With r2SCAN+rVV10, we obtain for SrPd₅Sn₃ (space group Cmcm) a net magnetization of 0.0 μB/atom.

With r2SCAN, we obtain for BaPt2O4 (space group P-1) a net magnetization of 0.0 μB/atom.

Calculations on CaLaSiPS₆ (space group R3) with r2SCAN yield a net magnetization of 0.0 μB/atom.

Calculations on NaSbTe₂ (space group P3̄m1) with r2SCAN+rVV10 yield a net magnetization of 0.0 μB/atom.

Calculations on W₆B₄N₁₃ (space group P6̄) with r2SCAN yield a net magnetization of 0.0 μB/atom.

Calculations on NaPt₂Cu₃ (space group P6/mmm) with r2SCAN yield a net magnetization of 0.0 μB/atom.

With HSEsol, we obtain for BaSr7Zn8O16 (space group Pm) a net magnetization of 0.0 μB/atom.

Calculations on HgIn₄Ge₄Si₅As₆ (space group Cc) with r2SCAN yield a net magnetization of 0.0 μB/atom.

Calculations on LuSnF₇ (space group P2₁/c) with r2SCAN yield a net magnetization of 0.0 μB/atom.

With r2SCAN, we obtain for LaYbYHfSe6 (space group R3) a net magnetization of 0.0 μB/atom.

Calculations on HgZnSbI (space group Pmma) with HSE06+D3 yield a net magnetization of 0.0 μB/atom.

Calculations on Fe₂NiPt₂Cu (space group Fdd2) with r2SCAN yield a net magnetization of 1.3 μB/atom.

With HSE06, we obtain for Ag₂CdTiO₄ (space group P2/c) a net magnetization of 0.0 μB/atom.

With r2SCAN+D4, we obtain for 2H-molybdenum ditelluride a net magnetization of 0.0 μB/atom.

With vdW-DF-cx, we obtain for Nb3Se7 (space group P63/m) a net magnetization of 0.0 μB/atom.

With r2SCAN, we obtain for RuB2 (space group Pmmn) a net magnetization of 0.0 μB/atom.